Computed values

LiZnAl3P4 (P-43m); r²SCANh; formation energy from the elements -0.70 eV/atom
K₃U₄O₁₃ (I4mm, No. 107); r²SCAN+U; largest atomic magnetic moment 0.88 μB; spontaneous magnetization 0.00 T; min(E_non-FM) − EFM -9 meV per magnetic atom